Computed values

r²SCAN, from the optical spectrum run on thorium monoantimonide (ThSb) (Fm-3m, no. 225) finished: plasma frequency of the Drude term = 4.84 eV
HSE run on ZnBeSe2 (Cm, no. 8) finished: atomic volume = 20 A^3/atom
r²SCAN run on Ra2Nb2O7 (Cmc21, no. 36) finished: atomic volume = 16 A^3/atom
HSE run on BaSnS2 (P21/c, no. 14) finished: calculated band-gap energy = 2.5 eV [experimental value: band gap 2.4 eV (monoclinic)]
r²SCAN run on BaHg2 (P6/mmm, no. 191) finished: atomic volume = 32 A^3/atom
optB86b-vdW run on Ba2P (R-3m) finished: atomic volume = 48 A^3/atom
HSE06, on the structure from r²SCAN run on BaBrO2(ClO2) (Cm, no. 8) finished: high-frequency dielectric constant (HSE06) = 2.99
an independent-particle absorption spectrum (r²SCAN+rVV10, shifted to HSE06's gap) run on B2CN2 (Cm, no. 8) finished: optical anisotropy Δn (589 nm) = 2.522, optical constant n at 589 nm = 3.00, calculated optical absorption edge minus bandgap = 0.05 eV